Calculations on an O atom (bonded to 1 In, 2 Ga and 1 Zn; 3.21 Å from the defect) at interstitial H (charge -1; as H on metal; nearest metals Ga at 1.7 Å, Zn at 1.7 Å, Zn at 2.8 Å, Ga at 3.1 Å and Zn at 3.2 Å) in amorphous InGaZnO4 with LAK on r²SCAN geometries (remark: such values missed their lab check; a learned potential made the glass; usually not the lowest form at this charge) yield a ¹⁷O quadrupole coupling C_Q (eQV_zz/h) of -2.29 MHz.